Computed values

crystal; symmetry; theory; result
Te15Br2Cl2; P1; r²SCAN+rVV10; formation energy from the elements -0.1 eV/atom
SrPbBr4; I41/amd; r²SCAN+rVV10; "crystallographic density Dx 5.18 g/cm^3; energy relative to competing phases 32 meV/atom; cohesive energy 3.54 eV/atom"